DFT results

Calculations on Ti2Pt2Au2InAl in P-4m2 with HSE06 yield a density of states within about 0.2 eV of the Fermi level of 0.442 states/eV per atom.
With HSE06, we obtain for CsCdTlF4 in I4mm (in the unit cell of CsMgTlF4) a calculated band gap of 4.83 eV.
With PET-OMat-S (machine-learned potential), we obtain for ordered In0.8Ga0.2P in I-4 a shear modulus (Hill average) of 34.10 GPa, a Young's modulus (Hill average) of 86.32 GPa, an elastic constant C11 of 99.43 GPa, an elastic constant C12 of 38.58 GPa, an elastic constant C13 of 46.43 GPa and an elastic constant C33 of 91.43 GPa.
With HSE06, we obtain for CaPtAs2O8 in C2/m a volume of 13.2 Å³ per atom.
Calculations on Ra2LaMoO6 in Fm-3m (biaxial ε_∥ = -0.5%, (001) plane) with r²SCAN+SOC yield a density of states within about 0.2 eV of the Fermi level of 0.417 states/eV per atom, an energy relative to the unstrained cell of 0.751 meV/atom and a mean in-plane stress, positive in tension of -1.471 GPa.
With PET-MAD-S 1.6 (machine-learned potential), we obtain for SrZnSi2N4 in I-4 an energy of formation of -1.04 eV per atom.
Calculations on Be3ZnSe4 in P-43m with PBEsol yield a lowest optical phonon at the zone centre (negative if imaginary) of 99.74 cm⁻¹, a mean electronic relative permittivity of 6.420, a long-wavelength refractive index (mean over directions) of 2.534 and a birefringence (extraordinary less ordinary index) of 0.000.
With DD-RSH-CAM+SOC, we obtain for AlInTeS5 in P1 (in the unit cell of InGaTeS5) a calculated smallest direct gap of 3.186 eV.
With LDA, we obtain for Fe6CoNi2Pd3 in C2/m a net moment of 1.62 μB per atom.
Calculations on SrAg2GaIn in Imm2 with LDA yield a volume of 22.0 Å³ per atom.
Calculations on MgHfAu2 in Fm-3m with optB88-vdW yield a lowest optical phonon at the zone centre (negative if imaginary) of 84.46 cm⁻¹.
With r²SCAN+D4, we obtain for LaSeO3F in P-1 a mean electronic relative permittivity of 2.782 and a long-wavelength refractive index (mean over directions) of 1.668.
With PBEsol, we obtain for MgInCl3 in Pm-3m a mean electronic relative permittivity of 4.164, a long-wavelength refractive index (mean over directions) of 2.041 and a birefringence (extraordinary less ordinary index) of 0.000.
With PET-OMAD-S (machine-learned potential), we obtain for MgTiGa2 in P4/mmm ([001] axis strained uniaxially by +1.6%) a volume of 16.0 Å³ per atom.
With PBEsol, we obtain for Rb4AuI2Cl in P2/m an elastic Debye temperature of 114.6 K.
With MACE-MPA-0 (machine-learned potential), we obtain for Sc2MoZn in P4/mmm a shear modulus (Hill average) of 16.95 GPa, a Young's modulus (Hill average) of 47.21 GPa, an elastic constant C11 of 83.54 GPa, an elastic constant C12 of 76.90 GPa, an elastic constant C13 of 63.26 GPa and an elastic constant C33 of 87.06 GPa.
With MS-B86bl, we obtain for Nb2Ni4Al3Ge3 in I4/mmm (at 20 GPa) a density of states within about 0.4 eV of the Fermi level of 0.307 states/eV per atom.
Calculations on YAgSe2 in C2/m with PBEsol yield a volume of 24.8 Å³ per atom.
With DD-RSH-CAM+SOC, we obtain for SrNiTeO6 in P312 (+2.4% biaxial strain in the (0001) plane) a calculated band gap of 4.43 eV.
With PBEsol, we obtain for BaSr3H4P4 in Imm2 a calculated band gap of 0.92 eV.
Calculations on TiMnRhGe in F-43m (biaxial ε_∥ = -1.6%, (001) plane) with MACE-MPA-0 (machine-learned potential) yield an energy relative to the unstrained cell of 4.759 meV/atom and a mean in-plane stress, positive in tension of -3.432 GPa.
Calculations on CaSn4Se3S2 in Cm with PET-OMat-S (machine-learned potential) yield a lowest optical phonon at the zone centre (negative if imaginary) of -82.02 cm⁻¹.
With HSE06, we obtain for KGeNO in Pmmn (remark: without LO-TO splitting) a top optical phonon of 719 cm⁻¹.
With PBEsol, we obtain for In6P3AsSb2 in P3m1 (-1.5% uniaxial strain along [1-100], other dimensions held) an energy relative to the unstrained cell of 1.739 meV/atom and a uniaxial stress, positive in tension of -1.362 GPa.
With optB88-vdW, we obtain for Mo4V2C3 in P31m a density of states within about 0.2 eV of the Fermi level of 0.516 states/eV per atom.
Calculations on Mg5Pd in P-62m with PET-MAD-S 1.6 (machine-learned potential) yield an energy of formation of -0.20 eV per atom.
With HSE06, we obtain for La2BiSb2 in Immm an energy of formation of -1.10 eV per atom.
Calculations on Ba2HfOS3 in Immm with PBEsol yield a volume of 23.4 Å³ per atom.
With r²SCAN+rVV10, we obtain for Ag3AlB8 in P6/mmm an energy of formation of 0.33 eV per atom.
With PBEsol, we obtain for KHfF5 in Immm a shear modulus (Hill average) of 12.77 GPa, a Young's modulus (Hill average) of 33.67 GPa, a Poisson's ratio (Hill average) of 0.319, a longitudinal speed of sound in a polycrystal of 3.579 km/s and a transverse speed of sound in a polycrystal of 1.847 km/s.
Calculations on TiCoMo in Imma with HSE06 (remark: without LO-TO splitting) yield a top optical phonon of 356 cm⁻¹.
With AM05, we obtain for RbCs2As in Fm-3m a bulk modulus of 10 GPa.